Computed values

r²SCAN+rVV10 run on Ag2BiSbSe4 [I-4m2, tetragonal] finished: mean atomic volume = 24.0 A^3/atom
r2SCAN meta-GGA run on CaPd4Au3 [Pmma, orthorhombic] finished: mean atomic volume = 17.0 A^3/atom
r2SCAN meta-GGA run on A15 Cr3Ge finished: mean atomic volume = 12.8 A^3/atom
r²SCAN+rVV10 run on Th3BSe2 [C2/m, monoclinic] finished: mean atomic volume = 25.1 A^3/atom
r²SCANh run on Mg4Hg3PbSi8P16 [I-4] finished: mean atomic volume = 21.3 A^3/atom
HSE06 hybrid DFT run on MgGa2GeN4 [Pmn2_1, orthorhombic] finished: mean atomic volume = 11.5 A^3/atom
r²SCAN+rVV10 run on Na2Ga2S3 [C2/m] finished: mean atomic volume = 20.9 A^3/atom
HSE06+D3 run on Sm2S3 [Pnma] finished: mean atomic volume = 21.8 A^3/atom